Simulation summary

## K2CuAuCl6 [I4/mmm]
EV93 results
remark: doubtful: the result may have an error that comes from the set-up or the analysis
reflectance at 589 nm: 17.19 %

## Ti2NbMn3 [P4/mmm], uniaxial [001] strain of -2.25%
LDA results
electronic density of states near the Fermi level (within about 0.2 eV): 0.829 states/eV per atom
strain-induced change in total energy: 7.424 meV/atom
uniaxial tensile stress (negative in compression): -8.164 GPa

## SrGeF [R-3m]
MGGAC results
hole effective mass m_h* harmonically averaged over directions: 1.014 m_0

## Co3PtNi2 [I4_1/amd]
EAM (force field) results
average volume per atom: 11 A^3/atom